Task: estimate the GGA-PBE result for AgCrSSe [R3m, no. 160].
Answer: lattice constant a 3.651 Å, lattice parameter c 20.72 Å, D_calc 5.642 g cm⁻³, ⟨d_NN⟩ 2.455 Å, minimum first-shell distance around Se 2.562 Å and d_max from Se to its first coordination shell 2.802 Å